First-principles data

| formula | space group | system | method | result |
|---|---|---|---|---|
| Ga1 Ge2 Sb1 Te5 | P3m1 | -0.5% biaxial strain in the (0001) plane | rev-vdW-DF2 | unit-cell parameter a 4.179 Å; lattice constant c 16.82 Å; density ρ 6.364 g/cm3; nearest-neighbor distance averaged over all atoms 2.924 Å; shortest Ge–neighbor distance in the first coordination shell 2.930 Å; distance from germanium to the furthest atom in its first coordination sphere 2.997 Å |
| ordered Hf₀.₇₅Zr₀.₂₅Se₁.₂₅Te₀.₇₅ | Pm | -4.5% biaxial strain in the (001) plane | PBE+D3(BJ) | unit-cell parameter a 6.232 Å; length of lattice vector b 3.619 Å; lattice constant c 12.90 Å; density ρ 8.015 g/cm3; nearest-neighbor distance averaged over all atoms 2.685 Å; shortest Hf–neighbor distance in the first coordination shell 2.611 Å |
| Co1 Ni1 Ru2 Si8 | P2/m | at 3 GPa | DFT-PBE | unit-cell parameter a 6.559 Å; length of lattice vector b 3.805 Å; lattice constant c 7.007 Å; density ρ 5.438 g/cm3; nearest-neighbor distance averaged over all atoms 2.323 Å; shortest Si–neighbor distance in the first coordination shell 2.275 Å |
| ordered Ge₀.₂₅Si₀.₇₅O₂ | P3 | - | DFT-PBEsol | unit-cell parameter a 5.082 Å; lattice constant c 8.753 Å; density ρ 2.416 g/cm3; nearest-neighbor distance averaged over all atoms 1.626 Å |
| O6 Sn1 Sr1 Ti2 | P4/mmm | - | DFT-PBEsol | unit-cell parameter a 3.901 Å; lattice constant c 7.808 Å; density ρ 5.563 g/cm3; nearest-neighbor distance averaged over all atoms 2.110 Å; shortest Sr–neighbor distance in the first coordination shell 2.743 Å; distance from strontium to the furthest atom in its first coordination sphere 2.758 Å |
| Al4 C5 Hf1 Zr1 | R3m | at 6 GPa | DFT (LDA) | unit-cell parameter a 3.273 Å; lattice constant c 40.09 Å; density ρ 5.862 g/cm3; nearest-neighbor distance averaged over all atoms 2.048 Å; shortest Al–neighbor distance in the first coordination shell 1.909 Å; distance from aluminum to the furthest atom in its first coordination sphere 2.135 Å |
| ordered CdSe₀.₅Te₀.₅ | P3m1 | +0.8% biaxial strain in the (0001) plane | DFT-PBEsol | unit-cell parameter a 4.469 Å; lattice constant c 7.208 Å; density ρ 5.747 g/cm3; nearest-neighbor distance averaged over all atoms 2.682 Å; shortest Te–neighbor distance in the first coordination shell 2.772 Å; distance from tellurium to the furthest atom in its first coordination sphere 2.809 Å |
| Al2 O6 Sc1 Y1 | P3̄m1 | at 2.5 GPa | DFT-PBE | unit-cell parameter a 3.344 Å; lattice constant c 11.53 Å; density ρ 4.222 g/cm3; nearest-neighbor distance averaged over all atoms 1.931 Å; shortest O–neighbor distance in the first coordination shell 1.841 Å; distance from oxygen to the furthest atom in its first coordination sphere 1.931 Å |
| TaNbN2 | P-6m2 | +3.6% uniaxial strain along [1-100] | DFT-PBE | unit-cell parameter a 3.029 Å; lattice constant c 5.757 Å; density ρ 11.21 g/cm3; nearest-neighbor distance averaged over all atoms 2.234 Å; shortest N–neighbor distance in the first coordination shell 2.232 Å; distance from nitrogen to the furthest atom in its first coordination sphere 2.281 Å |
| Al4 Ni3 Pt1 | R3 | -0.5% uniaxial strain along [0001] | DFT-PBEsol | unit-cell parameter a 6.594 Å; lattice constant c 8.065 Å; density ρ 7.859 g/cm3; nearest-neighbor distance averaged over all atoms 2.423 Å; shortest Ni–neighbor distance in the first coordination shell 2.413 Å; distance from nickel to the furthest atom in its first coordination sphere 2.880 Å |
| ordered CdS₀.₄Se₀.₄Te₀.₂ | I4̄m2 | -3% uniaxial strain along [001] | DFT-PBEsol | unit-cell parameter a 4.355 Å; lattice constant c 29.13 Å; density ρ 5.480 g/cm3; nearest-neighbor distance averaged over all atoms 2.600 Å; shortest Se–neighbor distance in the first coordination shell 2.630 Å; distance from selenium to the furthest atom in its first coordination sphere 2.633 Å |
| Hf3 Nb1 O8 | P4̄m2 | at 6 GPa | DFT-r2SCAN | unit-cell parameter a 3.533 Å; lattice constant c 10.13 Å; density ρ 9.928 g/cm3; nearest-neighbor distance averaged over all atoms 2.044 Å; avg. NN distance at the Nb site (4 neighbors) 2.032 Å |